DFT results

Task: estimate the r2SCAN+rVV10 result for an indium-for-zinc substitution in ZnTe.
Answer: number of unpaired electrons per defect of charge +1 0.0, number of unpaired electrons per defect of charge 0 1 and number of unpaired electrons per defect of charge -1 0.0

Q: What does DD-r2SCAN give for a zinc-for-lanthanum substitution in hexagonal La2O3 (net spin moment: 1 μB for charge 0, 0 μB for charge -1) (remark: the same atoms are lower as another defect; the host also self-traps holes; from an extrapolated curve; such barriers missed their lab check, and real ones can be far lower)?
A: The E_b,p (classical, CC diagram, q = -1 before capture) is 0.02 eV.

Q: What does rev-vdW-DF2 give for interstitial C in the subsurface of Al/Ni-terminated NiAl(110) (C: 1.4 at./nm², strongest-binding site ≤ 2.15 Å deep) (remark: this method missed its lab check on pure metals)?
A: The E_abs (C reference: CH4(g) − 2 H2(g), exothermic if < 0) is 2.89 eV and the relative energy vs. surface C is 0.85 eV.

Q: What does transition-state theory on HSE06-D3(BJ)//r2SCAN+rVV10 give for the reaction O-[C2H5]* + MoCl5 → O-MoCl4* + [C2H5]Cl at a full inhibitor layer of iodoethane (bound by EtI + H* → C2H5* + HI; 4.5 per nm²) on a-Al2O3 slab with 7.2 surface OH per nm² (A = 1.11 nm², P = 10 Pa) (remark: not checked against measurements; from a constrained structure, not a true saddle; one patch of a glass that a learned potential made; the slab has a lower form; with estimated vibrations)?
A: The log10 of the rate constant from the adsorbed state in s⁻¹ at 400 °C is -10.1.

Task: estimate the RPBE on rescaled rev-vdW-DF2 geometries result for Si-terminated TaSi2(10-12) with one Ta atom 3.3 Å below the surface replaced by B (B shifts off the site during geometry optimization) (remark: the same calculation in rev-vdW-DF2 missed its lab check on pure metals; metastable, as the impurity lies lower away from the site; reference state: metastable, as the impurity lies lower away from the site).
Answer: energy of the impurity at this site relative to the same kind of site 4.2 Å deep (negative means more stable here) -0.93 eV

Task: estimate the HSE06+rVV10 on r2SCAN+rVV10 geometries result for one Ir atom on free-standing monolayer GaSe with one Se vacancy in the upper face (remark: the same calculation in r2SCAN+rVV10 missed its lab check).
Answer: depth of the deepest binding site below the free-atom energy (positive if bound) 7.77 eV, E_TS (through-sheet penetration, free atom = 0) -1.79 eV, energy at the most stable site relative to an adatom on the pristine sheet -6.28 eV and energy difference between the penetration transition state and an adatom on the pristine sheet, positive if the transition state is higher -0.30 eV

Q: What does r2SCAN+rVV10 give for fluorinated rutile SnO2(110), with 4.7 terminal F and 4.7 bridging F per nm², after adsorbing 3.1 HF per nm² (1.29 nm² cell) (remark: a rebuilt layer, which a real surface needn't reach; from a provisional projection; sensitive to the slab's thickness)?
A: The initial mean ICOHP of intact O–Sn backbonds, surface O later bonded to 1 added H is -4.51 eV and the average O-Sn back-bond ICOHP after surface modification (unbroken bonds, surface O with 1 added H) is -4.32 eV.

Task: estimate the RPBE on r2SCAN+rVV10 geometries result for one Pd atom on free-standing graphene with a single C vacancy whose 3 rim atoms are replaced by N (remark: the same calculation in r2SCAN+rVV10 missed its lab check).
Answer: depth of the deepest binding site below the free-atom energy (positive if bound) 1.76 eV, E_TS (through-sheet penetration, free atom = 0) 1.17 eV, energy at the most stable site relative to an adatom on the pristine sheet -1.11 eV and energy difference between the penetration transition state and an adatom on the pristine sheet, positive if the transition state is higher 1.82 eV

Task: estimate the DFT-r2SCAN result for Au (#225) (under uniaxial tension along [110], all other stress components relaxed) (remark: so low a stress is rough, and there may be a later peak).
Answer: true tensile stress σ at ε = 7.5% 0.83 GPa

Task: estimate the transition-state theory with Eckart tunneling on PBE0-D3(BJ)//ωB97X-D3(BJ) result for the gas-phase reaction CH3CH2OH + cyclo[CH2SiH2CH2SiH2] → CH3CH2OSiH2CH2SiH2CH3 (second reactant: a molecular model of a carbosilane ring of two Si; surface modeled: a low-k organosilicate) (remark: not checked against measurements).
Answer: common logarithm of the high-pressure limiting rate coefficient in cm³ molecule⁻¹ s⁻¹ at 100 °C -29.0, common logarithm of the high-pressure limiting rate coefficient in cm³ molecule⁻¹ s⁻¹ at 200 °C -25.9, common logarithm of the high-pressure limiting rate coefficient in cm³ molecule⁻¹ s⁻¹ at 300 °C -23.9 and common logarithm of the high-pressure limiting rate coefficient in cm³ molecule⁻¹ s⁻¹ at 400 °C -22.5

Q: What does rev-vdW-DF2 give for CoSi(100), Co/Si-terminated: CH* → C* + H* (remark: not checked against measurements; the surface itself rearranges)?
A: The reaction energy with each species adsorbed separately is 1.08 eV.

Task: estimate the r2SCAN ΔSCF on r2SCAN+rVV10 geometries result for a Hf atom (in C9H24HfN3; bonded to 3 N, and to 2 N of the surface) of the adsorbed product of the step N-H* + Hf(NEtMe)4 → N-Hf(NEtMe)3* + HNEtMe on NH2/H-terminated Si(100)-(2×1) (one of each per dimer, all NH2 on the same side of the dimer row) (adsorption density 0.85 nm⁻²) (remark: not checked against measurements; the product may have lower forms; less sure, as electrons probably drifted into a level that the hole pulls down; less sure for a transition metal in a compound).
Answer: ΔE_B(Hf 4f7/2) relative to Hf with 4 N nearest neighbors in gas-phase Hf(NEtMe)4 -0.85 eV and final-state (screening) part of the Hf 4f7/2 shift (relative to Hf bonded to 4 N in gaseous Hf(NEtMe)4) -1.11 eV